NiSi2 in Fm-3m, added Al atom, having taken the site of one Si, which it pushed off by r²SCAN => Al Bader charge 2.19 e, μ(Al) 0 μB, trace of the relaxation volume tensor 19.0 Å³, minimum Al-Ni distance 2.37 Å, minimum Al-Si distance 2.57 Å
Rh in Fm-3m, randomly placed Nb atoms on Rh sites, 12.0 per 100 lattice sites by PBEsol => minimum interatomic distance r_min for Nb-Nb pairs 2.73 Å, shortest Nb–Rh distance 2.56 Å, minimum interatomic distance r_min for Rh-Rh pairs 2.61 Å
gas-phase dissociation V(NHMe)4 → V(NHMe)3 + NHMe by PBE0-D3(BJ)//ωB97X-D3(BJ) (remark: not checked against measurements) => bond dissociation energy D_0 3.06 eV
V_Ga close to the coherent Al0.25Ga0.75N/GaN(0001) heterointerface, Al0.25Ga0.75N strained to GaN, 4.2 Å deep in GaN from interface 2, the N-polar (000-1) face of GaN in contact with Al0.25Ga0.75N, 4-fold N coordinated by HSE06 (remark: one site in one model; a metastable level; a broken-symmetry spin state; this method missed its lab check) => defect transition level (+1/0) above EV of GaN 0.72 eV, thermodynamic transition level (+1/0), energy below the conduction band edge of GaN 2.49 eV, defect transition level (+1/0) above EV of Al0.25Ga0.75N 0.89 eV, thermodynamic transition level (+1/0), energy below the conduction band edge of Al0.25Ga0.75N 2.82 eV
amorphous InGaZnO4 (cooled at 270 K/ps), In atom (neighbours O at 2.03, 2.07, 2.15, 2.22 and 2.27 Å; nearest metal Ga at 3.01 Å; 2.2 Å from the defect) at an O vacancy (charge +2; the missing O was bonded to 1 In, 1 Ga and 1 Zn; nearest metals Zn at 1.9 Å, In at 2.2 Å, Zn at 2.5 Å, Ga at 3.1 Å and Zn at 3.4 Å) by LAK on r2SCAN geometries (remark: such values missed their lab check, which had only other elements; a learned potential made the glass; includes a lasting rearrangement of the glass; the sign means little, as η is near 1) => quadrupole coupling constant C_Q of ¹¹⁵In -269 MHz, EFG tensor asymmetry 0.99
an extra Ga atom in amorphous SiO2 with one OH group to six Si, charge +1, Fermi level at mid-gap, mean over cells' lowest sites by DD-PBE0 on r2SCAN geometries (remark: not checked against measurements; the glass is a bond-switching model) => insertion energy relative to an isolated Ga atom -2.77 eV
a-InZnO (In:Zn = 1:2), nearest metal to an H on metal at interstitial H (charge -1) by r²SCAN (remark: such values missed their lab check, which had only other elements; a learned potential made the glass; most sites probably have a lower form) => average absolute ¹¹⁵In quadrupole coupling constant C_Q over 4 sites occupied by In 217 MHz, minimum magnitude of the ¹¹⁵In quadrupolar coupling constant C_Q over 4 In sites 179 MHz, maximum magnitude of the ¹¹⁵In quadrupolar coupling constant C_Q over 4 In sites 248 MHz, standard deviation (1σ) of the magnitude of the ¹¹⁵In quadrupolar coupling constant C_Q over 4 In sites 31 MHz
beta-Ga2O3 in C2/m, N on O's site next to interstitial Ga, charge +1, spin 1/2, on the O site with 3 Ga at a mean 1.87 Å, about Cs symmetry, nucleus: N with 4 Ga at 1.87 to 1.98 Å, part of the defect, 1.96 Å from the atom with the most spin by DD-PBE0 on HSE06 geometries (remark: this charge is never the stable one) => ¹⁴N isotropic hyperfine coupling constant -0.77 MHz, nitrogen-14 anisotropic hyperfine parameter (A∥ − a)/2 0.10 MHz, quadrupolar coupling constant CQ for nitrogen-14 -1.29 MHz, Voronoi atomic spin population ρ -0.002 electrons
hydroxylated monoclinic HfO2(-111), with 2.3 terminal OH, 2.3 bridging OH and 2.3 H2O per nm², Cl atom (bonded to Hf; one of 2 alike) of intact adsorbed HfCl4, coverage 0.76 per nm² by r2SCAN ΔSCF on r2SCAN+rVV10 geometries (remark: not checked against measurements; a bond of the surface opens) => chemical shift ΔEb of the chlorine 2p3/2 binding energy relative to chlorine bonded to hafnium in HfCl4 vapour -2.93 eV, initial-state contribution to the chlorine 2p3/2 chemical shift from chlorine bonded to hafnium in HfCl4 vapour -1.90 eV, final-state effect on the Cl 2p3/2 core-electron binding energy shift from Cl bonded to Hf in gaseous HfCl4 -1.03 eV
homogeneous gas reaction in which WO(C2H5)F3 and Zn(C2H5)2 swap ligands to yield WO(C2H5)2F2 and Zn(C2H5)F by PW6B95-D3(BJ)//ωB97X-D3(BJ) (remark: not checked against measurements; the saddle lies below the separated products) => enthalpy of activation at 298 K (singlet pathway, from separated reactants) -9.6 kJ/mol
glassy Si4O5N2, reaction Si-O + HCl → Si-Cl + H-O of one molecule with one Si-O bond, one bond selected for low ETS, r = 1.63 Å, θ(Si–O–Si) = 131°, nearest neighbors of attacked Si: 3 O and 1 N, of leaving O: 2 Si by r2SCAN+rVV10 (remark: a learned potential made the glass) => ZPE correction to the energy of the reactant complex (relative to the isolated molecule and pristine glass) 0.05 eV
4H-CSi in P6_3mc, #186, pair made of a scandium-for-silicon substitution and a vanadium-for-silicon substitution, both defects at cubic (k) sites of the Si sublattice, net magnetic moment 1 μB when the charge is -1 and 2 μB when it is -2 by HISS (remark: the pair isn't bound at some charges; such barriers missed their lab check, and real ones can be far lower) => classical electron capture barrier at charge -1 from the configuration coordinate diagram 0.12 eV, Marcus barrier for electron capture in charge state -1 0.12 eV
Zn_Hf defect near the interface between amorphous HfO2 and the amorphous In3GaZn2O8 beneath it, site in the amorphous HfO2 film, 5.4 Å off interface 1, CN = 6 (O) by HSE06 (remark: one site in one model; a metastable level; involves a charge at which the stack's own anions bond to each other; this method missed its lab check) => 0/-1 trap level above the valence band edge of amorphous In3GaZn2O8 1.66 eV, thermodynamic transition level (0/-1), energy below the conduction band minimum of amorphous In3GaZn2O8 0.60 eV, 0/-1 trap level above the valence band edge of amorphous HfO2 2.13 eV, thermodynamic transition level (0/-1), energy below the conduction band minimum of amorphous HfO2 3.42 eV
bare GaN(10-10), surface N atom (bonded to 3 Ga, and to Si of the adsorbate; 0.1 Å above the adsorbate-free surface's top heavy atom) beside reacted SiH3(NiPr2) (split into C6H16NSi (on Ga and N) and H (on Ga)), coverage 1.01 per nm² by r2SCAN ΔSCF on r2SCAN+rVV10 geometries (remark: its lab check passed, but had no case like this; other products may be lower) => N 1s BE (vs. E_vac of the adsorbate-free surface, one-point calibration to experiment) 402.36 eV, XPS chemical shift of N 1s from the substrate component 0.57 eV, initial-state part of BE(N 1s) − BE(substrate N 1s) 0.20 eV, relaxation contribution to the N 1s chemical shift with respect to the substrate peak 0.37 eV
alpha-quartz SiO2 in P3221, Al on Si's site next to Sn on Si's site, charge +1, spin 1, about C1 symmetry by DD-PBE0 on HSE06 geometries (remark: HSE06, which gave the structure, may spread the hole too far) => summed spin population Σρ(Al) -0.01 electrons, summed spin population Σρ(O) 2.04 electrons, summed spin population Σρ(Si) -0.01 electrons, summed spin population Σρ(Sn) -0.01 electrons
Cl at the Σ3 (111)[1-10] symmetric tilt grain boundary in bcc W, interstitial, 2.87 solute atoms per nm² by r²SCAN (remark: the solute changed the boundary's structure) => shortest Cl–W interatomic distance 2.33 Å, net Bader charge of the Cl solute atom -0.98 e, expansion normal to the boundary relative to the clean boundary 0.30 Å
Si, pair made of aluminum on a lattice site and a nickel interstitial defect, spin magnetic moments of 1 and 0 μB in charge states 0 and -1, respectively by r²SCAN (remark: such barriers missed their lab check, and real ones can be far lower) => hole capture barrier from Marcus theory (initial charge state -1) 0.26 eV
B1 PbS, ruthenium-for-lead substitution by r2SCAN+rVV10 with HSE06 band edges (remark: this method missed its lab check) => q_min (lowest stable charge state) 0.00 e
SiHCl3 on an initially clean (110) surface of InP, molecularly adsorbed at 0.68 per nm² by r2SCAN+rVV10 (remark: this method missed its lab check; at best metastable, as a reacted form is lower in r2SCAN+rVV10) => adsorbate binding energy Eb (more negative = stronger binding) -0.57 eV
a-InGaO (In:Ga = 3:1), In atom (bonded to 5 O at 2.09 to 2.22 Å) (the higher in coupling of 2 such), melt-quench model no. 6, without defects by LAK on r2SCAN geometries (remark: such values missed their lab check, which had only other elements; a learned potential made the glass) => quadrupole coupling constant C_Q of ¹¹⁵In 196 MHz
MgO in Fm-3m, Pb on Mg's site, net spin 0 μB at charge +2 and 1 μB at charge +1 by HSE06 (remark: such energies were too low in their lab check) => vertical luminescence energy for conduction-band electron capture, initial defect charge +2 2.09 eV, vertical absorption energy for exciting an electron from the defect at charge +1 to the conduction band 4.99 eV, vertical photoluminescence energy for hole capture at charge +1 1.55 eV, vertical excitation energy from the VBM to the defect level, initial charge state +2 4.45 eV
a-GaZnO (Ga:Zn = 2:1), O atom (bonded to 2 Ga and 1 Zn; 3.23 Å from the defect) at interstitial H (charge +1; as a hydroxyl; nearest metals Ga at 2.3 Å, Ga at 2.6 Å, Ga at 2.7 Å, Ga at 3.1 Å and Ga at 3.3 Å) by HSE06 on r2SCAN geometries (remark: such values missed their lab check; a learned potential made the glass; includes a lasting rearrangement of the glass) => ¹⁷O quadrupole coupling C_Q (eQV_zz/h) 6.52 MHz
wurtzite-phase Al0.67Sc0.33N(0001) layer between two tungsten (110) contacts held at the same potential, 8 cation planes thick, ordered alloy with zigzag chains of the rarer cation, bcc W strained to fit the film, abrupt single-domain model, with 2/3 N added for each outermost cation at its top interface by r2SCAN+rVV10 (remark: not checked against measurements; an electrode reconstructed; such voltages were far off in lab checks, mostly with the wrong sign) => Vbi at D = 0 (top electron barrier minus bottom) 0.77 V
SiHCl3(ads) → SiCl3(ads) + H(ads) on WSi2(112) (tetragonal, Si termination, F precoverage 14.5 nm⁻²), supercell area of 1.24 nm² by r2SCAN+rVV10//rev-vdW-DF2 (remark: the same calculation in rev-vdW-DF2 missed its lab check on clean surfaces' barriers; the surface itself rearranges; the layer rearranges into a lower form than its reference; the layer has a lower arrangement that the search missed; counts from the reactant's rearranged layer; may include a further rebuilding of the surface; the barrier may be too low, as DFT didn't follow the whole path) => ETS − EIS, with the adsorbed reactant as initial state 1.68 eV
bare Ni(111), adsorbed product of the step ZnEt2 → ZnEt* + Et*, coverage 1.20 per nm² by r2SCAN on r2SCAN+rVV10 geometries (remark: the product may have lower forms) => Φ_(surface+adsorbate) 4.39 eV
an O vacancy near the interface of orthorhombic HfO2(100) on amorphous Al2O3, 0.1 Å into the orthorhombic HfO2 from interface 2, at a site bonded to 1 Al + 2 Hf, Fermi level at the VBM of orthorhombic HfO2, against O2 molecules by r²SCAN (remark: one site in one model; includes a wider rearrangement of the stack; not checked against measurements) => defect formation energy in charge state -2 15.92 eV
AlN, pair made of a magnesium-for-aluminum substitution and a zirconium-for-aluminum substitution, charge +1, spin 1/2, about Cs symmetry, nucleus: Mg with 4 N at 1.99 to 2.18 Å, part of the defect, 2.18 Å from the atom with the most spin by HSE06 (remark: the isotropic part lacks core polarization) => ²⁵Mg Fermi contact term a_iso 7.57 MHz, axial component b of the ²⁵Mg hyperfine tensor (A∥ = A_iso + 2b) -2.21 MHz
wet-etch step in which aqueous HF2⁻ breaks the Si-Ge bond of the SiGe cluster model Si(GeH3)(OH)2-GeH3, 4 additional explicit water molecules, 1 M etchant, associative mechanism by ωB97M-V/SMD//B3LYP-D4 (remark: this method missed its lab check; ωB97M-V's barriers for Ge and SiGe are far above those from measured etch rates) => ΔG‡(25 °C, largest rise from reactants or any earlier minimum) 43.2 kJ/mol, log10 of the reaction rate per bond in 1/s from the Eyring equation at 25 °C with 1 M etchant 5.2, Eyring log(k2/M⁻¹ s⁻¹) per bond at 25 °C and infinite dilution 5.2
SeZn, pair made of a lithium-for-zinc substitution and a nitrogen-for-selenium substitution, most favourable atomic arrangement for each defect charge by r²SCAN (remark: not checked against measurements) => min eig(Pij), elastic dipole tensor, q = -1, EF − E_VBM = 0 (positive for expansion) -9.9 eV, median eigenvalue of Pij for q = -1 and EF = Ev (positive = lattice expansion) -9.9 eV, elastic dipole tensor, max. principal value (q = -1, EF at VBM, > 0 for expansion) -9.0 eV
one Se atom on free-standing graphene with a divacancy whose 4 rim atoms are replaced by N by r2SCAN+rVV10 (remark: r2SCAN+rVV10 missed the one such barrier measured; the top is no saddle, but the path's highest minimum) => energy at the permeation saddle point (free-atom limit taken as zero) -1.31 eV
4H-SiC(1-100)/SiO2 interface structure, Si atom (bonded to 2 O at 1.64 to 1.66 Å, 1 C at 1.87 Å and 1 Si at 2.51 Å; 1.5 Å from the defect's centre; 0.4 Å into the amorphous SiO2 from the interface) at an O vacancy (charge 0; 0.3 Å into the amorphous SiO2 from the interface) in a stack by PBEsol ΔSCF on HSE06 geometries (remark: atoms' shifts narrowly missed their lab check; one small model of the interface; the frozen core made Si's shifts 12% too large in test molecules; includes this model's interface dipole) => EB(Si 2p) − ⟨EB⟩(Si 2p inside defect-free 4H-SiC) 0.81 eV, initial-state contribution to the Si 2p core-level shift relative to the mean line position inside defect-free 4H-SiC 0.54 eV, screening contribution to the Si 2p binding-energy shift, referenced to the average peak position inside the 4H-SiC without the defect 0.27 eV
a shorted capacitor of polar (Pca21) Hf0.5Zr0.5O2 (111) between Ir(111) electrodes, 6 cation planes thick, ordered alloy, fcc Ir strained to fit the film, abrupt single-domain model, polarization counted from cubic fluorite, with 1 O removed for each outermost cation at its top interface, polarized toward the top interface by LDA on r2SCAN+rVV10 geometries (remark: not checked against measurements) => out-of-plane electric field in the film (negative when opposite to the polarization) -3.7 MV/cm